{"compound": "unsupported (110) nanosheet comprising 6 cationic layers of t-Hf0.5Zr0.5O2 (P42/nmc)", "system": "indexing cell: 3.6 × 3.6 × 5.2 Å, cation order: alternating Hf/Zr planes, NH3 coverage: 2 per 26 Å² cell on each face", "method": "PBEsol on r2SCAN+rVV10 geometries", "remark": "not checked against measurements", "polymorph energy of the bulk from which the slab was cut, measured from the monoclinic (P21/c) bulk [meV per cation]": 106.6}
{"compound": "monoclinic HfO2", "space_group": "P21/c", "system": "point defect Mn_Hf, spin magnetic moments of 4 and 5 μB in charge states -1 and -2, respectively", "method": "r2SCAN", "remark": "from an extrapolated curve; such barriers missed their lab check, and real ones can be far lower", "classical barrier to electron trapping by the defect in charge state -1, from configuration-coordinate curves [eV]": 0.11}
{"compound": "Cp adsorbed on Al/Ni-terminated NiAl(110) precovered with 12.8 Al per nm²", "system": "cell cross-section 0.94 nm^2", "method": "optB88-vdW//rev-vdW-DF2", "remark": "the same calculation in rev-vdW-DF2 missed its lab check on clean surfaces", "formation energy relative to CH4(g) and H2(g) [eV]": 5.12, "adsorption energy penalty vs. the clean surface (positive = weaker binding) [eV]": -0.36}
{"compound": "isolated slab of 8 cation layers cleaved from bulk Fm-3m fluorite CeO2 parallel to (100)", "system": "uncovered surfaces", "method": "r2SCAN+rVV10", "remark": "not checked against measurements", "cation layer 1–2 spacing (surface layer = 1, avg. of both sides) [angstrom]": 2.747, "cation layer 2–3 spacing (surface layer = 1, avg. of both sides) [angstrom]": 2.722, "cation layer 3–4 spacing (surface layer = 1, avg. of both sides) [angstrom]": 2.716, "cation layer 4–5 spacing (surface layer = 1, avg. of both sides) [angstrom]": 2.715}
{"compound": "Au4 Ca5", "space_group": "P21/c", "system": "after r2SCAN structural relaxation, unit cell with c < a < b", "method": "r2SCAN", "average Fermi velocity [×10⁵ m/s]": 4.33}
{"compound": "the gas-phase dissociative electron attachment e⁻ + InCl2(dmae) → InCl(dmae)⁻ + Cl", "system": "dmae: 2-dimethylaminoethoxo", "method": "B2GP-PLYP-D3(BJ)//ωB97X-D3(BJ)", "remark": "not checked against measurements", "thermochemical onset at 0 K [eV]": 1.63}
{"compound": "CrF⁻ + O dissociation channel of electron attachment to an isolated CrOF molecule", "method": "r2SCAN-D4//ωB97X-D3(BJ)", "remark": "not checked against measurements", "thermochemical onset at 0 K [eV]": 4.71}
{"compound": "amorphous 3:1:2 indium-gallium-zinc oxide", "system": "O atom (of a hydroxyl; neighbours Zn at 1.94 Å (which has 4 O), Zn at 2.11 Å (4 O), In at 2.30 Å (6 O); H at 0.975 Å; 0.98 Å from the defect) at interstitial H (charge +1; as a hydroxyl; nearest metals Zn at 2.3 Å, Zn at 2.5 Å, Zn at 2.5 Å, In at 2.6 Å and In at 2.7 Å)", "method": "LAK with a full core hole on r2SCAN geometries", "remark": "such values missed their lab check; a learned potential made the glass", "O K-edge XAS onset shift vs. the same atom in the defect-free structure [eV]": 2.04, "shift in the center of gravity of the O K-edge absorption relative to the same atom without the defect [eV]": 0.98}
{"compound": "*RuO3(OH) → *RuO4 + *H over Ru(10-11)", "method": "harmonic transition-state theory on r2SCAN+rVV10//rev-vdW-DF2", "remark": "the same calculation in rev-vdW-DF2 missed its lab check on barriers; the barrier may be far too high, as the path may not begin at the reactant's lowest pose", "log10 of the reverse rate constant in s⁻¹ at 300 °C, per site at unit coverages": -0.5}
{"compound": "H⁻ + CH2FCHCH channel in DEA to gaseous CH2FCH=CH2", "system": "parent molecule: 3-fluoropropene", "method": "PBE0-D3(BJ)//ωB97X-D3(BJ)", "remark": "not checked against measurements", "thermochemical onset at 0 K [eV]": 4.03}
{"compound": "aqueous cleavage of the Ga-O bond of Ga(OH)2(H2O)-OSn(OH)3 (a cluster model of an oxide of In, Ga, Zn or Sn, such as IGZO or ITO) by oxalic acid", "system": "3 extra explicit H2O, [etchant] = 1 M, incoming ligand coordinates to the metal first", "method": "ωB97M-V/SMD//B3LYP-D4", "remark": "this method missed its lab check; the metal has fewer neighbors than in many solids, so may react far more easily than its film; the metal may hold too few waters; ωB97M-V's barriers on metals are below measured ones; forms with a further bridge, which can be much lower, were left out", "gas-phase electronic energy component of the Gibbs free energy of activation at 25 °C [kJ/mol]": -16.2, "continuum solvation contribution to ΔG‡ at 25 °C [kJ/mol]": 74.9, "zero-point vibrational energy (ZPVE) contribution to the Gibbs energy of activation at 25 °C [kJ/mol]": 1.2, "thermal enthalpy component of the free energy barrier at 25 °C [kJ/mol]": -1.7, "-TΔS term in the Gibbs free energy barrier at 25 °C [kJ/mol]": 3.0}
{"compound": "the gas-phase ion-pair formation e⁻ + CH2CHO → C2H3⁺ + O⁻ + e⁻", "system": "parent molecule: vinoxy radical", "method": "ωB97M-V//ωB97X-D3(BJ)", "remark": "not checked against measurements", "thermochemical onset at 0 K [eV]": 12.50}
{"compound": "wurtzite AlN with 41.7% Gd on the cation sublattice", "system": "stress-free, single Al28Gd20N48 special quasirandom structure, collective polarization reversal through the hexagonal-BN-like intermediate", "method": "LDA", "remark": "not checked against measurements", "polarization reversal barrier [meV per formula unit]": 170.9, "ΔE between final and initial polarization states, E_final − E_initial, with dopants kept on their original sites [meV per formula unit]": -9.4}
{"compound": "copper adatom on free-standing single-layer 1T-SnS2", "method": "HSE06", "remark": "such sites, shapes and spins missed their lab check", "Cu atom height h relative to the outer atomic plane of the sheet at charge +1 [angstrom]": 0.43, "Bader partial charge on the Cu atom, cell charge +1 [e]": 0.46, "total spin magnetization for charge state 0 [μ_B]": 1, "nearest-neighbour Cu–S distance in charge state 0 [angstrom]": 2.26, "Cu atom height h relative to the outer atomic plane of the sheet at charge 0 [angstrom]": 0.29, "Bader partial charge on the Cu atom, cell charge 0 [e]": 0.44}
{"compound": "the gas-phase dissociative ionization e⁻ + TiCl4(OMe2) → TiCl3(OMe2) + Cl⁺ + 2 e⁻", "method": "B2GP-PLYP-D3(BJ)//ωB97X-D3(BJ)", "remark": "not checked against measurements", "thermochemical onset at 0 K [eV]": 16.13}
{"compound": "Ta", "space_group": "Im-3m", "system": "vanadium (V, which isn't a vacancy) on Ta's site", "method": "RPBE", "remark": "the same calculation in PBEsol missed its lab check", "triply degenerate eigenvalue of the elastic dipole tensor (> 0 for dilatation of the crystal) [eV]": -5.0}
{"compound": "reaction CFI2(g) + e⁻ → CFI⁺(g) + I⁻(g) + e⁻", "method": "CCSD(T)//ωB97X-D3(BJ)", "remark": "not checked against measurements", "thermochemical onset at 0 K [eV]": 7.72}
{"compound": "(101)-oriented α-cristobalite SiO2 with a single-silanol surface concentration of 4.9 × 10¹⁴ cm⁻²", "system": "C atom (in C2H6Al; bonded to 3 H and Al; one of 2 alike) of the adsorbed product of the step O-SiMe3* + Al2Me6 → O-Al2Me5* + SiMe4 (earlier: SiMe3(NMe2) binds at O-H and loses NMe2 as HNMe2), coverage = 0.61/nm2", "method": "r2SCAN on r2SCAN+rVV10 geometries", "remark": "the product may have lower forms", "Bader atomic charge q(C) in the electronic ground state [e]": -0.70, "Bader charge of C with the core hole (hole charge included) [e]": -1.35, "Bader electrons gained by the adsorbate upon core-hole creation (overestimates the charge transfer)": 0.07, "spread of the C 1s initial-state shifts across like atoms (highest minus lowest) [eV]": 0.20}
{"compound": "initially clean bixbyite Y2O3(111) after adsorption of 3.1 HF/nm²", "system": "1.94 nm^2 surface supercell", "method": "r2SCAN+rVV10", "average Bader charge on added F atoms coordinated to 2 Y [e]": -0.85, "mean F-Y bond length for added F bonded to 2 Y [angstrom]": 2.327}
{"compound": "amorphous Si3N4 with NH2 and NH (rearranged, 3.4 NH2/nm² replaced by F)", "system": "removal of one surface atom as SiF4(g), 1.16 nm^2 surface supercell", "method": "HSE06//r2SCAN+rVV10", "remark": "not checked against measurements; an upper bound; one patch of a glass that a learned potential made", "minimum removal energy over the sites sampled, any ligands coming from the surface [eV]": 10.25}
{"compound": "gas-phase reaction Cu(acac)(SMe2) → Cu(acac) + Me2S", "system": "acac: acetylacetonato", "method": "r2SCAN-D4//PBE0-D3(BJ)", "remark": "this method missed its lab check", "ΔH_diss(298 K) of the bond [kJ/mol]": 150.5}
{"compound": "the reaction CH3C(CH2)(CH3)N* → CH3C(CH3)N* + CH2* on Si-terminated Mo3Si(110)", "method": "rev-vdW-DF2", "remark": "not checked against measurements", "reaction energy relative to isolated adsorbed species, without coadsorbate interactions [eV]": 0.57}
{"compound": "YAl3N4", "space_group": "Cm", "system": "Mg on Y's site, an ordered alloy, with the pure elements as reservoirs", "method": "r2SCAN with HSE06 band edges", "remark": "not checked against measurements", "formation energy with the Fermi level at midgap [eV]": 0.93, "q minimizing the formation energy E_f(q) at EF = Eg/2 above the VBM [e]": -1}
{"compound": "the reaction SiH2CH3* → CH3* + SiH2* on Si-terminated tetragonal MoSi2(112)", "method": "r2SCAN+rVV10//rev-vdW-DF2", "remark": "not checked against measurements", "reaction energy relative to isolated adsorbed species, without coadsorbate interactions [eV]": -0.47}